DFT results

At the r²SCAN level, Sn substituting for Sb in Mg6GaSb (Pmm2) (1 in 4) shows a substitution energy of 0.1 eV.

According to r²SCAN, Ge substituting for Si in willemite-II Si3N4 (I-43d) (1 in 12) (remark: doubtful) has a substitution energy of 2.5 eV.

According to GGA-PBE, In substituting for Pb in rhombohedral MgAu2PbSn2 (#160) (on 1 of 4 sublattice sites) (remark: doubtful: it includes the strain energy of another functional's geometry) has a substitution energy of -0.2 eV.

According to SCAN, Te substituting for As in orthorhombic B3P2As (#44) (on 1 of 5 sublattice sites) (remark: doubtful: it includes the strain energy of another functional's geometry) has a substitution energy of 2.8 eV.